1. Sr3Mg4Au4 [Immm, #71], platinum at the gold position (9-fold site), 1 in every 12 substituted: GGA-PBEsol near-Fermi-level density of states (DOS, window half-width ≈ 0.4 eV) 0.476 states/eV per atom
2. indium (In) [P63/m, #176]: BEEF-vdW near-Fermi-level density of states (DOS, window half-width ≈ 0.4 eV) 0.480 states/eV per atom
3. Mg2HfTiP4 [P-1]: r²SCAN near-Fermi-level density of states (DOS, window half-width ≈ 0.4 eV) 0.204 states/eV per atom
4. AuCu7Sn8 [P2/m]: GGA-PBEsol near-Fermi-level density of states (DOS, window half-width ≈ 0.4 eV) 0.330 states/eV per atom
5. Mg2HfIn [P4/mmm, #123], neutral antisite indium on the magnesium sublattice, supercell of 32 atoms: HSE06 near-Fermi-level density of states (DOS, window half-width ≈ 0.4 eV) 0.340 states/eV per atom
6. Sn5Ge9 [Imm2]: rev-vdW-DF2 near-Fermi-level density of states (DOS, window half-width ≈ 0.4 eV) 0.116 states/eV per atom
7. ScAg2In [Fm-3m, #225], copper at the silver position, 1 in every 16 substituted: GGA-PBEsol near-Fermi-level density of states (DOS, window half-width ≈ 0.4 eV) 0.388 states/eV per atom
8. Au3Ag2In [Pmmn, #59]: r²SCAN+D3(BJ) near-Fermi-level density of states (DOS, window half-width ≈ 0.4 eV) 0.258 states/eV per atom